First-principles data

According to r2SCAN+rVV10, the reaction O-H* + AlEt3 → O-AlEt2* + C2H6 (first ligand exchange) on amorphous HfO2 with 6.7 OH per nm² (1.19 nm² cell) (remark: one patch of a glass that a learned potential made) has a zero-point correction to the activation barrier (from the adsorbed state) of -0.07 eV, a zero-point correction to the transition-state energy (relative to the separated reactants) of -0.03 eV, a zero-point correction to the adsorption energy before reaction of 0.04 eV and a zero-point correction to the reaction energy (from the separated reactants to the separated products) of 0.07 eV.

According to HSE06 (relaxed in HSE06), interstitial O in amorphous InGaZnO4 (at a site where it rests at charge 0 as a peroxide ion, with O bonded to Ga at 1.85 Å, In at 2.28 Å, In at 2.29 Å, and O bonded to Zn at 1.96 Å, In at 2.22 Å) (remark: a learned potential made the glass; not checked against measurements, and a related check on crystals missed; one site in one model) has an effective correlation energy U of -0.79 eV.

At the RPBE//rev-vdW-DF2 level, the reaction WOCl4* + BH2* → WOCl3* + BH2Cl* on W(110) (remark: this method puts whole depositions too far uphill) shows a reaction energy (each species adsorbed separately) of -0.67 eV.

At the r2SCAN+rVV10 level, a free-standing (101) film of 6 cation layers cut from tetragonal (P42/nmc) Hf0.5Zr0.5O2 (indexed on a 3.6 × 3.6 × 5.2 Å cell, Hf and Zr in alternate planes, bare, doped with 1 Ti for Hf per 45 Å² cell, dopants in the middle layers) (remark: not checked against measurements) shows a solution energy (taking up rutile TiO2 and giving off monoclinic HfO2) of 0.170 eV per Ti and a magnitude of the change on doping in the vacuum-level step of 0.02 eV.

At the RPBE//rev-vdW-DF2 level, the reaction H2O* + O* → 2 OH* on Si-terminated tetragonal MoSi2(112) precovered with 14.5 O per nm² (cell cross-section 1.24 nm^2) (remark: the layer has a lower arrangement that the search missed; the surface itself rearranges; the layer rearranges into a lower form than its reference; may include a further rebuilding of the surface) shows an energy of the transition state less that on the clean surface, both relative to the gas of -0.16 eV.

According to r2SCAN+rVV10, a surface O atom (bonded to Si, and to B of the adsorbate; level with the adsorbate-free surface's top heavy atom) beside reacted BCl3 (split into BCl2 (on O) and Cl (on Si)) on amorphous SiO2 with 4.1 F per nm² (coverage 0.69 per nm²) (remark: one small patch, and a learned potential made the glass; the surface is metastable, as it has a lower form; other products may be lower) has a bond length O-Si of 1.62 Å and a bond length O-B (to the adsorbate) of 1.34 Å.

At the rev-vdW-DF2 level, a 4-atom Sb cluster on monolayer h-BN (lowest form found, unreacted with the surface) (remark: the same calculation in r2SCAN+rVV10 missed its lab check) shows a binding energy per atom against isolated adatoms (positive if bound) of 2.36 eV, an energy to detach one atom as an isolated adatom of 3.83 eV, a binding energy per atom against free atoms (positive if bound) of 2.53 eV and an energy to split into adsorbed clusters of 2 and 2 atoms of 2.88 eV.

According to unimolecular rate theory on ωB97M(2)//PBE0-D3(BJ), gaseous Nb((CH3)3CN)(N(CH3)2)3 (10 Pa in N2 diluent (100 Pa)) (remark: the same calculation in ωB97M-V missed its lab check on main-group rates) has a log10 of an upper bound on the total one-step unimolecular decomposition rate in s⁻¹ (100 °C) of -12.0, a log10 of an upper bound on the total one-step unimolecular decomposition rate in s⁻¹ (200 °C) of -6.5, a log10 of an upper bound on the total one-step unimolecular decomposition rate in s⁻¹ (300 °C) of -2.3, a log10 of an upper bound on the total one-step unimolecular decomposition rate in s⁻¹ (400 °C) of 0.8 and a temperature at which an upper bound on the total one-step unimolecular decomposition rate reaches 0.01 s⁻¹ of 310 °C.

At the r2SCAN meta-GGA level, tetragonal In (space group I4/mmm) (body-centred tetragonal structure, in tension along [001], other stresses relaxed) (remark: in r2SCAN the structure is unstable, or nearly so, even before it's strained) shows a transverse strain (perpendicular to the load and to [100], at 30% tensile strain) of -6.4 %, a transverse strain (perpendicular to the load and to [100], at 32.5% tensile strain) of -6.5 %, a transverse strain (perpendicular to the load and to [100], at 35% tensile strain) of -6.7 %, a transverse strain (perpendicular to the load and to [100], at 37.5% tensile strain) of -6.8 %, a transverse strain (perpendicular to the load and to [100], at 40% tensile strain) of -6.9 % and a transverse strain (perpendicular to the load and to [100], at 42.5% tensile strain) of -7.0 %.

According to r2SCAN ΔSCF on r2SCAN+rVV10 geometries, a C atom (in C9H15Pt; bonded to H, 2 C and Pt, and to Ru of the surface; C-C 1.46 to 1.48 Å, C-Pt 2.41 Å, C-surface Ru 2.32 Å; one of 2 alike) of the adsorbed product of the step Pt(MeCp)Me3 → C9H15Pt* + H* (Pt(MeCp)Me3 dissociates at a C-H bond of the ring's methyl) on clean Ru(0001) surface (adsorption density 0.99 nm⁻²) (remark: its lab check passed, but had no case like this; the product may have lower forms) has a core-level C 1s binding energy (from the Fermi level, calibrated to one measured line) of 285.00 eV.

At the r2SCAN meta-GGA level, an In atom (bonded to 5 O; 3.76 Å from the defect) at interstitial H (charge -1; as a hydroxyl; nearest metals Ga at 2.4 Å, Zn at 2.5 Å, Zn at 2.5 Å, In at 2.6 Å and Ga at 2.8 Å) in a-In–Ga–Zn–O with cation ratio In:Ga:Zn = 1:2:1 (remark: such values missed their lab check, which had only other elements; a learned potential made the glass; metals trap two of the electrons, and in HSE06 such forms are almost never as stable as charge +1) shows a quadrupole coupling C_Q of ¹¹⁵In of -215 MHz and a field-gradient asymmetry η of 0.65.

At the r2SCAN+rVV10 level, the P21/c monoclinic phase of Hf0.5Zr0.5O2 with Ba dopants at 6.25% of cation sites and charge-neutralizing O vacancies at 3.12% of sites (fully relaxed, single Hf15Zr15Ba2O62 SQS) shows an effective coordination number of Ba of 5.8, a mean bond length of Ba of 2.569 Å, an effective coordination number of Hf of 6.6, a mean bond length of Hf of 2.124 Å, an effective coordination number of Zr of 6.5 and a mean bond length of Zr of 2.136 Å.

According to ωB97M-V//ωB97X-D3(BJ), the Mg(SiH3)⁻ + Cl dissociation channel of electron attachment to an isolated Mg(SiH3)Cl molecule (remark: not checked against measurements) has a thermochemical threshold energy at 0 K of 3.62 eV.

According to RPBE//rev-vdW-DF2, Al(EtCp)Cl2 adsorbed on Al/Ni-terminated NiAl(110) (remark: the same calculation in rev-vdW-DF2 missed its lab check) has an adsorption energy (negative if bound) of -0.18 eV and a formation energy (against Al(s), CH4(g), HCl(g) and H2(g)) of 5.72 eV.

According to r2SCAN-D4/SMD//B3LYP-D4 with 12 explicit outer waters, the aqueous half-reaction [Ru(OH)5(H2O)]⁻ + H⁺ + e⁻ ⇌ [Ru(OH)4(H2O)2]⁻ (remark: the method's mean absolute error on like measurements is 0.30 V) has a standard reduction potential vs SHE of 0.10 V.

According to DFT-LDA, GaN (wurtzite), Zn content 8.33% and Ta content 4.17% of cation sites (unstressed, one Ga42Zn4Ta2N48 SQS, +P to −P along the lowest unconstrained path located, 48 f.u. switched) (remark: not checked against measurements) has a switching barrier of 114.9 meV per formula unit.

At the r2SCAN meta-GGA level, the hydrogen interstitial adjacent to a substitutional beryllium impurity at the gallium site in α-GaN (charge 0, C3v symmetry, atom: the defect's Be, with 3 N and 1 H as neighbours) shows an on-site force constant (stiffest axis, with all other atoms held) of 14.4 eV/Å², an on-site force constant (middle axis, with all other atoms held) of 14.1 eV/Å² and an on-site force constant (softest axis, with all other atoms held) of 9.08 eV/Å².

At the r2SCAN+rVV10//rev-vdW-DF2 level, the reaction SiH3Cl* → SiH2Cl* + H* on Si-terminated ZrSi2(021) (axes c < a < b) (remark: not checked against measurements) shows a reaction energy (each species adsorbed separately) of -1.41 eV.

According to B3LYP-D4/C-PCM, the first intermediate in the aqueous cleavage of the Si-O bond of SiF3-OB(OH)2 (a cluster model of borosilicate glass) by HF (3 further explicit waters, etchant at 1 mol/L, associative path; at this point: adduct) has a Si-O distance (bond to the leaving group) of 1.649 Å.

At the r2SCAN-D4/SMD//B3LYP-D4 level, the breaking of the Ge-Si bond in a cluster model of SiGe, Ge(SiH3)(OH)2-SiH3, on reaction with HF2⁻ in the aqueous phase (1 further explicit water, etchant at 1 mol/L, associative path) (remark: this method missed its lab check; with so few waters the separated reactants lie too high, so the etchant seems too reactive) shows a Gibbs energy of the reactant complex relative to the separated reactants (25 °C) of 6.2 kJ/mol, a Gibbs energy of the first transition state relative to the separated reactants (Ge-F forms, 25 °C) of 45.5 kJ/mol, a Gibbs energy of the first intermediate relative to the separated reactants (adduct, 25 °C) of 29.4 kJ/mol, a Gibbs energy of the second intermediate relative to the separated reactants (with the bond broken and a new group on the center, 25 °C) of 111.5 kJ/mol, a Gibbs energy of the third transition state relative to the separated reactants (3 H transfers, 25 °C) of 109.8 kJ/mol and a Gibbs energy of the product complex relative to the separated reactants (25 °C) of -32.3 kJ/mol.

At the scalar-relativistic CCSD(T) level, a two-atom system of uncharged Be and Pt in free space (lowest electronic state found, head-on collision, vs. center-of-mass energy) (remark: not checked against measurements) shows a distance of closest approach (at 300 eV) of 0.588 Å, a distance of closest approach (at 1000 eV) of 0.3935 Å and a distance of closest approach (at 3000 eV) of 0.2521 Å.

At the ωB97X-D3(BJ) level, the product complex (PC) for the silylation ZrCl4(g) + SiHCl3(g) → Zr(SiCl3)Cl3(g) + HCl(g) (singlet state) shows a Zr-Cl distance (bond that the reaction breaks) of 2.81 Å, a Zr-Cl Mayer bond order (bond that the reaction breaks) of 0.34, a H-Si distance (bond that the reaction breaks) of 2.85 Å, a H-Si Mayer bond order (bond that the reaction breaks) of 0.00, a Zr-Si distance (bond that the reaction forms) of 2.67 Å and a Zr-Si Mayer bond order (bond that the reaction forms) of 0.74.

According to HSE06-D3(BJ)//r2SCAN+rVV10, an inhibitor layer of ethanethiol (bound by EtSH + NH2* → C2H5S* + NH3) on amorphous Si3N4 with 4.3×10¹⁴ cm⁻² NH2 and 4.3×10¹⁴ cm⁻² NH (simulation cell cross-section 1.16 nm²) (remark: r2SCAN+rVV10 missed its lab check on layers' densities and losses; one patch of a glass that a learned potential made; the slab has a lower form; this layer may not form) has a saturation coverage (until sites run out or further molecules gain over 0.6 eV less than the first) of 3.4 molecules per nm².

At the r2SCAN+rVV10 level, a surface Si atom (bonded to 4 Ni and Si, and to Cl of the adsorbate; 0.1 Å above the adsorbate-free surface's top heavy atom; one of 3 alike) beside reacted InCl3 (split into In (on Ni) and 3 × Cl (on Si)) on bare (010) surface of NiSi (space group Pnma, b < a and b < c) (adsorption density 0.89 nm⁻²) (remark: the thin slab distorts; the surface is metastable, as it has a lower form; other products may be lower) shows a shortest bond length Si-Ni of 2.25 Å, a longest bond length Si-Ni of 2.43 Å, a bond length Si-Si of 2.46 Å and a bond length Si-Cl (to the adsorbate) of 2.12 Å.

According to PBE0-D3(BJ)//ωB97X-D3(BJ), the gas-phase dissociative electron attachment e⁻ + TaF5(NCMe) → TaF4(NCMe)⁻ + F (NCMe: acetonitrile) (remark: not checked against measurements) has a thermochemical threshold energy at 0 K of 4.10 eV.

According to RPA@PBEsol//r2SCAN+rVV10, HCl adsorbed on the fluorinated α-Al2O3(0001) surface with a bridging F density of 15.3 nm⁻² (non-dissociative adsorption, θ = 0.73 nm⁻²) (remark: not checked against measurements) has an adsorption energy (negative if bound) of -0.09 eV.

According to ωB97M-V/SMD//B3LYP-D4, water attack on cluster-modeled Ga2O3 (Ga(OH)2(H2O)-OGa(OH)2(H2O)) with Ga-O bond rupture in aqueous solution (hydrolysis in pure H₂O, 3 explicit waters in addition to the reactants) (remark: this method missed its lab check; includes the metal's uptake of water; the metal may hold too few waters; forms with a further bridge, which can be much lower, were left out) has a Gibbs energy of the reactant complex relative to the separated reactants (25 °C) of -4.9 kJ/mol, a Gibbs energy of the transition state relative to the separated reactants (Ga-O breaks, 25 °C) of 26.4 kJ/mol and a Gibbs energy of the product complex relative to the separated reactants (25 °C) of 4.5 kJ/mol.

At the r2SCAN meta-GGA level, an O atom (bonded to 2 In and 2 Zn; 3.37 Å from the defect) at interstitial H (charge -1; as a hydroxyl; nearest metals Zn at 2.3 Å, Zn at 2.6 Å, Zn at 2.6 Å, Zn at 2.6 Å and Zn at 2.7 Å) in a-InZnO (In:Zn = 1:2) (remark: such values missed their lab check; a learned potential made the glass; it may ionize in a larger cell; metals trap two of the electrons, and in HSE06 such forms are almost never as stable as charge +1) shows a quadrupole coupling C_Q of ¹⁷O of 1.31 MHz and a field-gradient asymmetry η of 0.61.

According to r2SCAN-D4//ωB97X-D3(BJ), the gas-phase proton-transfer reaction InF3 + HCl → InClF2 + HF has a reaction enthalpy at 298 K of -56.7 kJ/mol.

According to rev-vdW-DF2, monolayer WS2 on a polar monolayer of CuGaP2Se6 (2×2 on 1×1 cells, the polar layer strained to fit, the polar layer's dipole towards WS2, which lies on its side with the Cu) (remark: not checked against measurements) has a calculated band gap of 0.95 eV.

According to LAK on r2SCAN geometries, an O atom (bonded to 2 Ga and 1 Zn; 3.71 Å from the defect) at an O vacancy holding one H (charge -1; as H on metal; the missing O was bonded to 1 In, 1 Ga and 1 Zn; nearest metals Ga at 1.9 Å, Zn at 1.9 Å, In at 2.2 Å, In at 3.5 Å and Ga at 3.5 Å) in a-In–Ga–Zn–O with cation ratio In:Ga:Zn = 2:1:2 (remark: such values missed their lab check; a learned potential made the glass; it may ionize in a larger cell; metals trap two of the electrons, and in HSE06 such forms are almost never as stable as charge +1) has a quadrupole coupling C_Q of ¹⁷O of 3.87 MHz.

According to optB88-vdW//rev-vdW-DF2, CCCC adsorbed on θ-CuAl2(001) with Al termination (remark: the same calculation in rev-vdW-DF2 missed its lab check) has a formation energy (against CH4(g) and H2(g)) of 7.06 eV.